Simulation summary

When thermal ALD of CoSi on the Co/Si termination of CoSi(100) with CoCp(CO)2 in the first half-cycle and SiH₄ in the second (doses: 10 Pa for 2 s then 100 Pa for 10 s, with 5 s purges) is calculated with a mean-field microkinetic model on optB88-vdW//rev-vdW-DF2 (worse than guessing on published processes) (remark: this model missed its lab check; growth from the precursor alone may be false; the model has no sink for the precursor's carbon, so any that stays limits growth; self-limited growth, off the film's composition, with solid SiC favoured), the net Co deposition per ALD cycle at 400 °C is 1.0 atoms/nm² and the net Si deposition per ALD cycle at 400 °C is 2.0 atoms/nm².
When thermally driven atomic layer deposition of CoSi₂ on the Si termination of CoSi₂(111) by alternating exposure to Co(iPr-DAB)2 and then SiH₂Cl₂ (doses: 10 Pa for 2 s then 100 Pa for 10 s, with 5 s purges, iPr-dad: 1,4-diisopropyl-1,4-diazabutadiene) is calculated with a mean-field microkinetic model on r²SCAN+rVV10//rev-vdW-DF2 (worse than guessing on published processes) (remark: this model missed its lab check; growth from the precursor alone may be false; the model has no sink for the precursor's carbon, so any that stays limits growth; some by-products' volatility is assumed; no growth of CoSi2, with solid Si3N4 favoured; that may be false, as this functional puts deposition too far uphill; not yet steady), the net Co deposition per ALD cycle at 400 °C is 0.00 atoms/nm² and the net Si deposition per ALD cycle at 400 °C is 0.00 atoms/nm².